First-principles data

Formula & Symmetry & Functional & Mass density [g cm⁻³] & E_hull (compound itself excluded from the hull) [meV per atom] & Cohesive energy per atom [eV/atom] & Fermi-level density of states [per eV per atom] \\
\hline
cubic Ti3GaC4 & Pm-3m, cubic & DFT-r2SCAN & 5.29 & 421 & 6.23 & 0.26 \\